Simulation summary

Ho3CoO6 in Cmc2_1, No. 36 | r2SCAN+rVV10 | V/N 12.9 Å^3/atom
OsSbTe in P-1, no spin | r2SCAN+rVV10 | V/N 22.3 Å^3/atom
La4Ti3O8S4 in C2, No. 5 | HSE | V/N 16.0 Å^3/atom
Ba3Au3Zn in Cmcm, No. 63 | r2SCAN+rVV10 | V/N 29.8 Å^3/atom
YSb3Te6 in P21/m | r²SCAN | V/N 34.6 Å^3/atom
ScGa7N8 in Cm, No. 8 | r²SCAN | V/N 11.7 Å^3/atom
Ir2NbAl in P4/mmm, No. 123 | r²SCAN | V/N 14.6 Å^3/atom
Nb36IrSi23 in Pmm2, No. 25 | r²SCAN | V/N 15.9 Å^3/atom
NaAg23S8F8 in P1, No. 1 | r²SCAN | V/N 17.7 Å^3/atom
BaHf4S8 in R-3m, No. 166 | r2SCAN+rVV10 | V/N 26.0 Å^3/atom
Na6TlI8 in Fm-3m, No. 225 | r2SCAN+rVV10 | V/N 34.4 Å^3/atom
Rb2TeSe4 in C2/m | r2SCAN+rVV10 | V/N 32.0 Å^3/atom